{"formula": "BuSH adsorbed on bare Ru(0001)", "case": "coverage 0.99 per nm², reacted: split into C4H9S (on Ru) and H (on Ru), 1 S-H bond opened", "xc": "r²SCAN+rVV10", "remark": "this method missed its lab check; other products may be lower", "E_ads for reactive adsorption from the gas phase (negative if exothermic) [eV]": -3.57}